Calculated properties

Compound; Case; Functional; Remark; Direction-averaged optical permittivity
tetragonal polymorph of Hf0.5Zr0.5O2 (P42/nmc) with cerium replacing 9.38% of the host cations; stress-free, one quasi-random Zr15Hf14Ce3O64 cell; DFT-r2SCAN; not checked against measurements; 5.13